{"compound": "tungsten carbide", "space_group": "P-6m2, #187", "system": "isostructural with WC, tensile axis [2-1-10], superposed isotropic pressure held at 4 GPa, remaining stresses relaxed, stress and strain with respect to the hydrostatically compressed crystal", "method": "r²SCAN", "true tensile stress at 30% strain [GPa]": 65.1}
{"compound": "germanium monotelluride", "space_group": "R3m, #160", "system": "polar rhombohedral structure, in uniaxial strain normal to (11-20), lateral lattice held", "method": "r²SCAN", "true tensile stress at 1.2% strain [GPa]": 1.08, "true tensile stress at 3% strain [GPa]": 2.50}
{"compound": "Ru", "space_group": "Fm-3m", "system": "in uniaxial strain normal to (110), lateral lattice held", "method": "RPBE", "remark": "past the first instability in r2SCAN", "true tensile stress at 6% strain [GPa]": 25.7, "true tensile stress at 9% strain [GPa]": 33.9, "true tensile stress at 12% strain [GPa]": 39.7, "true tensile stress at 15% strain [GPa]": 43.5, "true tensile stress at 18% strain [GPa]": 45.7, "true tensile stress at 21% strain [GPa]": 46.6}